Simulation summary

MoF6 adsorbed on the clean Ni(111) surface, adsorbed without dissociation, 1.20/nm² by r²SCAN+rVV10 -> shortest bond from adsorbate F to surface Ni 1.99 Å, largest change in Mo-F bond length on adsorption 0.165 Å